RPBE at r2SCAN's lattice predicts that a fluorine–carbon defect pair (Fᵢ–C_O) in low quartz (SiO₂) (charge -1, C1 symmetry) has a bond length F-C (at the defect) of 1.464 Å.